DFT results

Formula  Space group  Method  Result
rhombohedral GeInSe  R-3m  r2SCAN+rVV10  indium 5s occupation number per atom 1.1; indium 5s band centre (filled states only, valence band top at zero) -6.11 eV; indium 5p occupation number per atom 1.6; germanium 4s occupation number per atom 1.3; germanium 4s band centre (filled states only, valence band top at zero) -8.99 eV; germanium 4p occupation number per atom 2.8
monoclinic Ca2MgPt2  C2/c  r²SCAN  platinum 5d occupation number per atom 9.4; occupied Pt 5d band center relative to the Fermi level -3.13 eV